Q: What does r2SCAN+rVV10 with HSE06 band edges give for hexagonal GaS (0001) grown on hexagonal ZnO (10-10)?
A: The VBM of GaS relative to ZnO is 0.667 eV and the CBM of GaS relative to ZnO is 0.423 eV.

Q: What does r2SCAN+rVV10 give for orthorhombic Ca2Ge (100)/hexagonal MoSe2 (0001)?
A: The work of interfacial separation is 0.682 J m-2, the shortest interatomic distance across the interface is 2.89 Å and the interfacial dipole shift is -1.80 eV.

Task: estimate the r2SCAN+rVV10 result for Pnma GeS(100) on I-42d CuInSe2(110).
Answer: work of interfacial separation 0.333 J m-2, shortest interatomic distance across the interface 2.81 Å and interfacial dipole shift -0.462 eV

Task: estimate the r2SCAN+rVV10 result for Pmmn CrSBr(001) on P42/mnm SnO2(110).
Answer: work of interfacial separation 0.249 J m-2, shortest interatomic distance across the interface 3.05 Å and interfacial dipole shift -0.0981 eV

Task: estimate the r2SCAN+rVV10 result for fcc Au (110)/cubic MnO (100) (remark: this method failed a lab check: work of separation).
Answer: work of interfacial separation 1.28 J m-2

Task: estimate the r2SCAN+rVV10 with HSE06 band edges result for F-43m ScNiSb(110) on P-3m1 CaMg2As2(10-11).
Answer: VBM of ScNiSb relative to CaMg2As2 1.22 eV and CBM of ScNiSb relative to CaMg2As2 -0.266 eV

Q: What does r2SCAN+rVV10 with HSE06 band edges give for Fm-3m Al(110) on I-42m Cu2ZnSiTe4(110), fit 3 (remark: this method failed a lab check: a barrier's change between two metals on one substrate)?
A: The n-SBH is 0.0619 eV and the p-SBH is 0.816 eV.

Q: What does r2SCAN+rVV10 give for orthorhombic GeF2 (101)/paraelectric BaAl2O4 (0001)?
A: The work of interfacial separation is 1.35 J m-2, the shortest interatomic distance across the interface is 1.68 Å and the interfacial dipole shift is 1.27 eV.

Task: estimate the r2SCAN+rVV10 result for Fm-3m NaBr(110) on Cc Cu2SiS3(010).
Answer: work of interfacial separation 0.346 J m-2, shortest interatomic distance across the interface 2.36 Å and interfacial dipole shift -1.04 eV

Q: What does r2SCAN+rVV10 with HSE06 band edges give for P-3m1 MgCl2(0001) on Fdd2 PdF4(110), fit 2?
A: The VBM of MgCl2 relative to PdF4 is 0.932 eV and the CBM of MgCl2 relative to PdF4 is 4.98 eV.

Q: What does r2SCAN+rVV10 give for orthorhombic Sn2S3 (001)/monoclinic BaTi2O5 (10-1)?
A: The work of interfacial separation is 0.805 J m-2, the shortest interatomic distance across the interface is 2.18 Å and the interfacial dipole shift is 0.678 eV.

Q: What does r2SCAN+rVV10 with HSE06 band edges give for rhombohedral RbLaS2 (10-14) covered by cubic SrPd2 (100) (remark: this method failed a lab check: a barrier's change between two metals on one substrate)?
A: The n-SBH is 0.746 eV and the p-SBH is 2.68 eV.

Q: What does r2SCAN+rVV10 give for cubic LaP (100)/orthorhombic K2Se3 (110)?
A: The work of interfacial separation is 0.518 J m-2, the shortest interatomic distance across the interface is 2.28 Å and the interfacial dipole shift is 0.166 eV.

Task: estimate the r2SCAN+rVV10 result for trigonal Te (10-10)/tetragonal CsN3 (112).
Answer: work of interfacial separation 0.270 J m-2, shortest interatomic distance across the interface 3.01 Å and interfacial dipole shift 0.801 eV

Task: estimate the r2SCAN+rVV10 result for fcc Ni (111)/fcc Au (111).
Answer: work of interfacial separation 3.05 J m-2, shortest interatomic distance across the interface 2.48 Å and contact potential difference -0.432 eV

Q: What does r2SCAN+rVV10 give for HfO2 (210) (polar orthorhombic hafnia structure) with a Sn (100) overlayer?
A: The interfacial separation is 2.20 Å.

Task: estimate the r2SCAN+rVV10 result for orthorhombic Hf3AlN (001)/cubic K2Se (110) (remark: this method failed a lab check: work of separation).
Answer: work of interfacial separation 1.10 J m-2

Q: What does r2SCAN+rVV10 with HSE06 band edges give for spinel MgSc2S4 (100) covered by bcc Ta (100) (remark: this method failed a lab check: a barrier's change between two metals on one substrate)?
A: The n-SBH is 0.178 eV and the p-SBH is 2.43 eV.

Task: estimate the r2SCAN+rVV10 result for Im-3m Fe(110) on Cmcm Y3Ge4(001).
Answer: work of interfacial separation 2.86 J m-2, shortest interatomic distance across the interface 2.34 Å and contact potential difference 1.95 eV

Task: estimate the DFT-r2SCAN result for Au3LaCa2 (P2_1/m).
Answer: net spin moment 0.0 μB per atom

Q: What does DFT-r2SCAN give for Ca on InGaP2(110)?
A: The γ_int is -2.95 J m-2.

Task: estimate the r2SCAN+rVV10 with HSE06 band edges result for cubic MgSe (100) covered by cubic ZrIr3 (100) (remark: this method failed a lab check: a barrier's change between two metals on one substrate).
Answer: n-SBH 1.38 eV and p-SBH 1.16 eV

Task: estimate the r2SCAN+rVV10 result for cubic Mg2Ge (110)/cubic MgSe2 (110), coincidence cell 2.
Answer: work of interfacial separation 1.44 J m-2, shortest interatomic distance across the interface 2.59 Å and interfacial dipole shift -0.427 eV

Task: estimate the r2SCAN+rVV10 with HSE06 band edges result for tetragonal Sr2ZnN2 (110) grown on hexagonal SrAs (10-10).
Answer: VBM of Sr2ZnN2 relative to SrAs -0.888 eV and CBM of Sr2ZnN2 relative to SrAs 0.161 eV